Calculated properties

| formula | space group | system | theory | volume per atom [Å^3/atom] |
|---|---|---|---|---|
| In5P2As3 | Imm2 | - | PET-OMat-S (machine-learned potential) | 28.3 |
| tetragonal LaOBiS$_2$ | - | +1.5% uniaxial deformation along [110] | PBE+D3(BJ) | 22.7 |
| Ta$_2$AuMg | Pmmm | - | PBE | 18.0 |
| ordered In$_{0.25}$Ga$_{0.25}$Al$_{0.5}$N | P$\bar{4}$2m | - | MACE-MPA-0 (machine-learned potential) | 12.1 |